First-principles data

Crystal; Symmetry; Case; Method; Remark; Result
trigonal Ti4S5Te3; P3m1; +2.4% uniaxial strain along [11-20]; LDA; -; average volume per atom 20.8 Å³/atom
tetragonal Cd2OTe; I-42d; +3% biaxial strain in the (001) plane; PBEsol; without LO-TO splitting; ω_max(Γ) 394 cm^-1